MgInAlTe4 (I-4, no. 82) by GGA-PBEsol => elastic constant C13 23.10 GPa, elastic constant C33 38.30 GPa, elastic constant C44 20.93 GPa, Poisson's ratio (Hill average) 0.280, longitudinal speed of sound in a polycrystal 3.012 km/s, transverse speed of sound in a polycrystal 1.664 km/s
RbBrCl2 (R-3m) by vdW-DF-cx => elastic constant C13 3.66 GPa, elastic constant C33 37.61 GPa, elastic constant C44 6.34 GPa, Poisson's ratio (Hill average) 0.262, longitudinal speed of sound in a polycrystal 2.689 km/s, transverse speed of sound in a polycrystal 1.526 km/s
NbRh2Cu (P4/mmm, no. 123) by GGA-PBEsol => elastic constant C13 206.2 GPa, elastic constant C33 354.0 GPa, elastic constant C44 133.5 GPa, Drude plasma energy (mean over directions) 3.743 eV, Drude plasma energy (in the basal plane) 3.866 eV, Drude plasma energy (along c) 3.484 eV
Cs2BaH4 (I4/mmm, no. 139) by WC => elastic constant C13 6.17 GPa, elastic constant C33 30.13 GPa, elastic constant C44 5.23 GPa, Poisson's ratio (Hill average) 0.273, longitudinal speed of sound in a polycrystal 2.731 km/s, transverse speed of sound in a polycrystal 1.526 km/s